Compound, System, Functional, Widest Cl–Ir–O angle [°]
gaseous IrCl3(OH)⁻, "triplet, anion of: trichloro(hydroxo)iridium", ωB97X-D3(BJ), 179